DFT results

paraelectric LiNbO3, +3% uniaxial strain along [1-100] / PBEsol (remark: doubtful) / effective mass of electrons 0.58 m_e